Computed values

crystal; symmetry; theory; E_f [eV/atom]
Ta₃TiCu₃O₁₁; C2/c, No. 15; r2SCAN+U; -2.52